We ran HSE06 on a (100) film of In2Te (about 9 Å thick) and found that its DOS near EF (about ±0.2 eV) is 0.259 states/eV per atom.
When a (001)-oriented surface of Pd8Pt2Rh [C2/m] (17.7 Å film) is calculated with r2SCAN, the DOS near EF (about ±0.2 eV) is 1.874 states/eV per atom.
When a (110)-oriented surface of Ag4Au5Pt [P4/mmm] (8.1 Å film) is calculated with LDA (remark: doubtful), the DOS near EF (about ±0.2 eV) is 0.381 states/eV per atom.
When a (010)-oriented surface of orthorhombic gersdorffite (NiAsS) (16.8 Å film) is calculated with HSE06, the DOS near EF (about ±0.2 eV) is 0.419 states/eV per atom.
We ran HSEsol on a slab cut parallel to the (11-20) plane of PdScSi (about 11 Å thick (on the ordered crystal's own axes), with Au for the outermost Pd) and found that its DOS near EF (about ±0.2 eV) is 0.389 states/eV per atom.
When a (110)-oriented surface of InZnZr2 [P4/mmm] (8.6 Å film) is calculated with LDA, the DOS near EF (about ±0.2 eV) is 1.012 states/eV per atom.
We ran HSE06 on a (10-10)-oriented surface of Zn3ZrY2 [P-3m1] (4.2 Å film) and found that its DOS near EF (about ±0.2 eV) is 0.968 states/eV per atom.
We ran optB88-vdW on Rh2FeTi3 [P4/mmm] and found that its DOS near EF (about ±0.2 eV) is 0.932 states/eV per atom.
When CuPd3 [P6_3/mmc] is calculated with LDA, the DOS near EF (about ±0.2 eV) is 1.087 states/eV per atom, the Hill-averaged shear modulus GH is 59.19 GPa, the E_VRH is 162.8 GPa, the C11 is 319.0 GPa, the C12 is 184.0 GPa and the C13 is 151.3 GPa.
When a (001)-oriented surface of IrSrO4 [C2/c] (10.2 Å film) is calculated with PBEsol, the DOS near EF (about ±0.2 eV) is 0.554 states/eV per atom.
When a (010)-oriented surface of GaHf5 [Cmmm] (13.1 Å film) is calculated with LDA, the DOS near EF (about ±0.2 eV) is 1.484 states/eV per atom.
When a (100)-oriented surface of Zn2Au2La [I4/mmm] (6.1 Å film) is calculated with r2SCAN, the DOS near EF (about ±0.2 eV) is 0.628 states/eV per atom.
When a (11-20)-oriented surface of SnIn [P-6m2] (14.6 Å film) is calculated with HSE12, the DOS near EF (about ±0.2 eV) is 0.436 states/eV per atom.
When the (010) surface of RuAgO4 [P-1] (4.8 Å film) is calculated with PBEsol, the DOS near EF (about ±0.2 eV) is 0.248 states/eV per atom.
We ran HSE06 on PtTmSb [F-43m] and found that its DOS near EF (about ±0.2 eV) is 2.531 states/eV per atom, its spin polarization near EF is -95.72 % and its maximum spin magnetic moment on a single atom is 1.833 μB.
When a (10-10)-oriented surface of AlTaZrC [P6_3mc] (8.2 Å film) is calculated with PBEsol, the DOS near EF (about ±0.2 eV) is 0.618 states/eV per atom.
We ran r2SCAN on Ga2NiRhLa [P4/nmm] and found that its DOS near EF (about ±0.2 eV) is 0.517 states/eV per atom.
We ran HISS on La2SrP [R3m] and found that its DOS near EF (about ±0.2 eV) is 1.153 states/eV per atom and its ⟨vF⟩ is 2.298 10⁵ m/s.
We ran vdW-DF3-opt2 on a (010)-oriented surface of Al2Cu2Ni [Cm] (7.1 Å film) (remark: doubtful) and found that its DOS near EF (about ±0.2 eV) is 0.335 states/eV per atom.
We ran r2SCAN+SOC on a (100)-oriented surface of Ag8As [I4/mmm] (8.7 Å film) and found that its DOS near EF (about ±0.2 eV) is 0.337 states/eV per atom.
When a (001) film of Ti2TaNb8 (about 12 Å thick (on the ordered crystal's own axes), with Zr for the outermost Nb) is calculated with PBEsol, the DOS near EF (about ±0.2 eV) is 1.463 states/eV per atom.
When a (010)-oriented surface of Ga5ZnAg6 [C2/m] (13.1 Å film) is calculated with PBEsol, the DOS near EF (about ±0.2 eV) is 0.340 states/eV per atom.
When a (101)-oriented surface of GaV5Ge2 [I4/mcm] (6.4 Å film) is calculated with r2SCAN, the DOS near EF (about ±0.2 eV) is 0.952 states/eV per atom.
We ran AM05 on a (001) film of Ni5SnAs2 (about 11 Å thick (on the ordered crystal's own axes), with Bi for the outermost As) and found that its DOS near EF (about ±0.2 eV) is 0.651 states/eV per atom.
We ran PBEsol on a (101)-oriented surface of Pt3Mg5 [I4/mcm] (4.7 Å film) (remark: doubtful) and found that its DOS near EF (about ±0.2 eV) is 0.406 states/eV per atom.
When a (101)-oriented surface of RhMo2V3 [P4/mmm] (5.7 Å film) is calculated with HISS, the DOS near EF (about ±0.2 eV) is 0.563 states/eV per atom.
When a (10-10)-oriented surface of Ru6Nb2TaTi3 [P-3m1] (3.8 Å film) is calculated with HISS (remark: doubtful), the DOS near EF (about ±0.2 eV) is 0.631 states/eV per atom.
We ran r2SCAN on the (10-10) surface of ZrPo [P63/mmc] (9.8 Å film) and found that its DOS near EF (about ±0.2 eV) is 0.660 states/eV per atom.
When a (100)-oriented surface of In3Ti4Hf2 [C2/m] (20.7 Å film) is calculated with HSE06, the DOS near EF (about ±0.2 eV) is 0.543 states/eV per atom.
We ran PBEsol on a (110)-oriented surface of Al3Fe4Mn [P4/mmm] (7.9 Å film) and found that its DOS near EF (about ±0.2 eV) is 1.079 states/eV per atom, its spin polarization near EF is -13.55 % and its maximum spin magnetic moment on a single atom is 2.088 μB.
When In2Mg5Sr [Immm] is calculated with PBEsol (remark: doubtful: it relaxed to a cell whose proportions differ from the given one's by over 8%), the DOS near EF (about ±0.2 eV) is 0.386 states/eV per atom.
When a (001) film of NiPt (about 8 Å thick, with Co for the outermost Ni) is calculated with r2SCAN, the DOS near EF (about ±0.2 eV) is 1.012 states/eV per atom, the spin polarization near EF is -69.45 % and the maximum spin magnetic moment on a single atom is 2.251 μB.